crystal & space group & system & method & remark & result \\
\hline
Ac$_{2}$AgGa$_{7}$ & P-4m2, no. 115 & - & PBEsol & - & λ × mean-squared phonon energy 52 meV²; Allen–Dynes logarithmic average frequency 9.5 meV \\
PdAsP & Cc & - & r2SCAN & - & magnetic moment per atom 0.00 Bohr magnetons per atom \\
CsMnAs & P4/nmm, no. 129 & - & HSE06 & - & calculated minimum vertical gap between the valence and conduction bands 1.63 eV \\
NaRe2O6 & Fm-3m & - & isotropic Eliashberg theory in r2SCAN & - & superconducting critical temperature T$_{c}$ (isotropic Migdal–Eliashberg, r2SCAN) 0.0 K \\
K$_{2}$ZnPF & P6$_{3}$/mmc, no. 194 & - & r2SCAN+rVV10 & - & crystallographic density D$_{x}$ 2.95 g/cm^3; energy above the convex hull of competing phases 17 meV/atom; atomization energy per atom 3.11 eV per atom \\
Li$_{2}$Ga$_{2}$TeSe$_{3}$ & C2, no. 5 & - & HSE06 & - & calculated electronic band gap 2.99 eV \\
NbReO6 & R3 & - & HSE06 & - & calculated electronic band gap 3.06 eV \\
Zn$_{3}$PoBr$_{4}$ & Cm, no. 8 & - & HSE06 & - & calculated minimum vertical gap between the valence and conduction bands 1.72 eV \\
Cu2Al2Se3S & C2 & - & HSE06 & - & calculated minimum vertical gap between the valence and conduction bands 2.47 eV \\
Rb2AgAs & Cmcm & - & r2SCAN+rVV10 with independent particles and r2SCAN+rVV10's gap, where absorption reaches 1 per μm & - & photon energy at α = 1 × 10⁴ cm⁻¹ 1.82 eV \\
AgMoO$_{2}$(AsO$_{4}$) & Pna2$_{1}$, no. 33 & - & an independent-particle absorption spectrum (r2SCAN, shifted to HSE06's gap) & - & birefringence (λ = 589 nm) 0.232; refractive index at 589 nm 2.17; calculated absorption onset relative to the band gap 0.14 eV \\
Zn$_{3}$Mo$_{4}$S$_{8}$Cl$_{6}$ & P312, no. 149 & - & r2SCAN+rVV10 with independent particles and HSE06's gap, where absorption reaches 1 per μm & - & photon energy at α = 1 × 10⁴ cm⁻¹ 2.28 eV \\
SiI2 & Pnma & - & optB86b-vdW & - & magnetic moment per atom 0.00 Bohr magnetons per atom \\
FrLaO$_{2}$ & Pna2$_{1}$, no. 33 & - & HSE06 & - & calculated electronic band gap 3.29 eV \\
Be3As2 & I-42d & - & HSE06 & - & calculated minimum vertical gap between the valence and conduction bands 1.12 eV \\
LiCaAuPb & F-43m, no. 216 & - & r2SCAN & - & enthalpy of formation -0.58 eV per atom \\
RbSc$_{4}$Se$_{5}$ & P-6m2, no. 187 & - & r2SCAN+rVV10, for the best-conducting or the mean polarisation & above a zero of ε1 at 0.35 eV that is too damped to count & energy of the lowest-lying plasmon mode for the most conducting or the mean polarization 1.87 eV \\
ScIrS & F-43m, no. 216 & - & HSE06 & - & calculated electronic band gap 0.00 eV \\
LiScAl6 & Fm-3m & - & isotropic Eliashberg theory in PBEsol & - & superconducting transition temperature from isotropic Eliashberg theory 0.1 K \\
TiOBr$_{2}$ & Imm2, no. 44 & - & r2SCAN+rVV10 with independent particles and HSE06's gap, at 589 nm & - & birefringence Δn at 589 nm for a photon energy below the direct gap 0.213; real part of the refractive index at 589 nm (provided the direct gap exceeds the photon energy) 2.39 \\
Rb$_{2}$NaH$_{2}$(BH$_{4}$) & P3m1, no. 156 & - & r2SCAN+rVV10 & - & crystallographic density D$_{x}$ 2.13 g/cm^3; energy above the convex hull of competing phases 75 meV/atom; atomization energy per atom 2.63 eV per atom \\
PbBO$_{2}$F & P2$_{1}$, no. 4 & - & r2SCAN & - & enthalpy of formation -2.31 eV per atom \\
CaSnS$_{2}$ & P4/nmm, no. 129 & - & vdW-DF3-opt2 & - & crystallographic density D$_{x}$ 3.90 g/cm^3; energy above the convex hull of competing phases 38 meV/atom \\
LuAuGe & P6$_{3}$mc, no. 186 & - & PBEsol & - & enthalpy of formation -0.81 eV per atom \\
LaPd$_{5}$ & Cmmm, no. 65 & - & PBEsol with the coupling to phonons & - & Sommerfeld constant γ 9.01 mJ/(mol K²) \\
Bi2Ti2SnAs2O12 & R3 & - & r2SCAN & - & enthalpy of formation -1.96 eV per atom \\
Na3(BF4)F2 & P21/m & - & r2SCAN+rVV10 & - & min ω$_{opt}$(Γ) 13 cm^-1; highest optical phonon frequency for q → 0 including the nonanalytic term 1197 cm^-1 \\
Sc$_{3}$CS$_{2}$ & P-3m1, no. 164 & - & r2SCAN & - & ρ$_{ph}$(300 K) along the best-conducting direction (r2SCAN) 21.92 μΩ·cm; r2SCAN electrical resistivity anisotropy ratio (max/min) 1.13; phonon-limited resistivity at 77 K from the Ziman formula (r2SCAN) 2.08 μΩ·cm; r2SCAN phonon-limited TCR at 300 K 0.409 % per K; Drude mean free time of electrons at 300 K from the r2SCAN functional 11.9 fs; ħω_p (r²SCAN) 4.24 eV \\
CsCuO2 & Immm & start: r²SCAN & GW (G0W0 from r2SCAN) & - & calculated electronic band gap 3.15 eV \\
K$_{2}$PtAs$_{2}$ & Cmcm, no. 63 & - & r2SCAN+rVV10 & - & energy above the convex hull of competing phases 14 meV/atom \\
Ga$_{5}$Si$_{11}$As$_{4}$ & Pm, no. 6 & - & r2SCAN & - & crystallographic density D$_{x}$ 3.73 g/cm^3; energy above the convex hull of competing phases 47 meV/atom; atomization energy per atom 3.99 eV per atom; electronic density of states at the Fermi level N(E$_{F}$) 0.12 per eV per atom \\
K$_{2}$TeSe$_{2}$ & Imm2, no. 44 & - & r2SCAN & - & high-frequency dielectric constant 6.47; min ω$_{opt}$(Γ) 54 cm^-1; highest optical phonon frequency for q → 0 including the nonanalytic term 197 cm^-1 \\